DFT results

At the r2SCAN meta-GGA level, Zn4CuPt3La2 [#115] shows an enthalpy of formation of -0.74 eV/atom.

At the r2SCAN meta-GGA level, InY3B [#221] shows an Y–B nearest-neighbor distance of 2.52 angstrom and an Y–In nearest-neighbor distance of 3.57 angstrom.

At the r²SCAN+rVV10 level, C13H8Br2O [Ccc2] shows an average partial charge on carbon by Bader partitioning of 0.05 e, an average partial charge on hydrogen by Bader partitioning of 0.09 e, an average partial charge on oxygen by Bader partitioning of -1.18 e and an average partial charge on bromine by Bader partitioning of -0.07 e.

According to r²SCAN+rVV10, Sn2Sr3As4 [#14] has a C11 of 77.3 GPa, a C12 of 23.8 GPa, a C13 of 28.9 GPa, a C22 of 79.5 GPa, a C23 of 31.5 GPa and a C33 of 74.7 GPa.

According to r2SCAN meta-GGA, AuAg2IrBa6 [#14] has a mean atomic volume of 41.3 Å³ per atom.

According to r2SCAN meta-GGA, IrNi [#166] has a mean atomic volume of 12.7 Å³ per atom.

At the r2SCAN meta-GGA level, Sr5Rh19P12 [P-62m] shows an electronic DOS at the Fermi energy of 0.59 per eV per atom.

According to r2SCAN meta-GGA, 121Sb Mössbauer spectroscopy of Li8Sb2Te [#71] has an isomeric shift of Sb referred to InSb of 2.03 mm/s, an antimony nuclear quadrupole coupling e²Qq of 1.85 mm/s, a V_zz(Sb) of -4.22 ×10²¹ V/m² and an electric field gradient asymmetry η at the antimony nucleus of 0.79.